Simulation summary

[vdW-DF-C09] WVS₂Te₂ (P3m1): average volume per atom = 20.7 Å^3/atom
[rVV10] ordered Ge₀.₇₅Sn₀.₂₅ (P3m1) (remark: doubtful: it includes the strain energy of another functional's geometry): formation energy from the elements = 0.08 eV atom⁻¹
[MACE-MPA-0 (machine-learned potential)] Hf₄CN (I4̄m2): K0 = 170 GPa
[DFT-PBE] Hf2MoWN4 (P-6m2), 1 + 1 superlattice: near-Fermi-level density of states (DOS, window half-width ≈ 0.4 eV) = 0.448 states/eV per atom
[DFT-PBE] CdHg₂Zn₃Se₃S₃ (Cm), 2 + 2 superlattice: formation energy from the elements = -0.49 eV atom⁻¹
[DFT-PBEsol] Ba2CoAgAs2 (Pmm2): unit cell dimension a = 4.269 Å, b-axis length = 4.749 Å, cell length c = 7.498 Å, density ρ = 6.460 g/cm³, average nearest-neighbor distance ⟨dNN⟩ = 2.716 Å, mean nearest-neighbour (NN) distance of barium for a coordination number of 12 = 3.437 Å
[r2SCAN+rVV10] PtNiCu (P3m1): largest local spin magnetic moment μ_spin = 0.827 μB
[DFT-PBEsol] CsKNa₂Au₄ (Pmmm), 1 + 1 superlattice: near-Fermi-level density of states (DOS, window half-width ≈ 0.4 eV) = 0.144 states/eV per atom
[MACE-MPA-0 (machine-learned potential)] MnFeS₂O₈ (Amm2), 2 + 2 superlattice: average volume per atom = 12.7 Å^3/atom
[DFT-PBEsol] Pb₂Cd₂Se₂TeS (Pm), 1 + 1 superlattice: formation energy from the elements = -0.45 eV atom⁻¹
[DFT (r2SCAN)] HfZrSO (P3m1), 1 + 1 superlattice: formation energy from the elements = -2.06 eV atom⁻¹
[PBE+D3(BJ)] InSbSe₂Te, freestanding sheet, two layers, parallel, Te over In: binding energy per unit area between the two layers = 0.385 J/m2